First-principles data

Task: estimate the PBEsol on r2SCAN+rVV10 geometries result for a shorted capacitor of polar (Pca21) HfO2 (001) between Mo(110) electrodes (8 cation planes thick, bcc Mo strained to fit the film, abrupt single-domain model, polarization counted from cubic fluorite, with 1/2 N added for each outermost cation at its top interface, polarized toward the top interface) (remark: not checked against measurements).
Answer: electron barrier shift ΔΦ_e at the upper interface (nonstoichiometric minus stoichiometric) -0.50 eV

Q: What does RPBE on r2SCAN+rVV10 geometries give for a shorted capacitor of polar (Pca21) HfO2 (001) between Ti-ended TiN(111) electrodes (8 cation planes thick, rock-salt TiN strained to fit the film, abrupt single-domain model, polarization counted from cubic fluorite, with 1 O added for each outermost cation at its top interface, polarized away from the top interface) (remark: not checked against measurements)?
A: The electron barrier shift ΔΦ_e at the upper interface (nonstoichiometric minus stoichiometric) is 0.38 eV.

Q: What does r2SCAN+rVV10 give for a Pca2_1 Hf0.5Zr0.5O2(111) ferroelectric capacitor with Pt(111) electrodes under short-circuit boundary conditions (6 cation planes thick, ordered alloy, fcc Pt strained to fit the film, abrupt single-domain model, polarization counted from cubic fluorite, with 1/2 O added and 1/2 H added for each outermost cation at its top interface, polarized toward the top interface) (remark: not checked against measurements; an electrode reconstructed; an electrode reconstructed in the reference capacitor)?
A: The electron barrier shift ΔΦ_e at the upper interface (nonstoichiometric minus stoichiometric) is 0.36 eV.

Task: estimate the TASK on r2SCAN+rVV10 geometries result for a shorted capacitor of polar (Pca21) Hf0.5Zr0.5O2 (001) between Ti-ended TiN(111) electrodes (8 cation planes thick, ordered alloy, rock-salt TiN strained to fit the film, abrupt single-domain model, polarization counted from cubic fluorite, with 1/2 O added for each outermost cation at its top interface, polarized toward the top interface) (remark: not checked against measurements; electrons in the film probably pin an interface's barrier; the reference film became distorted at an interface).
Answer: electron barrier shift ΔΦ_e at the upper interface (nonstoichiometric minus stoichiometric) 0.04 eV

Task: estimate the RPBE on r2SCAN+rVV10 geometries result for a Pca2_1 Hf0.5Zr0.5O2(111) ferroelectric capacitor with Rh(111) electrodes under short-circuit boundary conditions (6 cation planes thick, ordered alloy, fcc Rh strained to fit the film, abrupt single-domain model, polarization counted from cubic fluorite, with 1/2 N added for each outermost cation at its top interface, polarized away from the top interface) (remark: not checked against measurements).
Answer: electron barrier shift ΔΦ_e at the upper interface (nonstoichiometric minus stoichiometric) 0.55 eV